Mg₂CdZn₂O₅ (C2, #5), V_Zn⁰, 30-atom cell
functional: r2SCAN
net spin magnetic moment per cell: 2 μ_B
maximum local spin moment: 0.377 μ_B

Ga₂B₃N₅ (Cm, #8), V_Ga⁰ (site 2 of 2), 30-atom cell
functional: rMS-RPBEl
net spin magnetic moment per cell: 3 μ_B
maximum local spin moment: 0.491 μ_B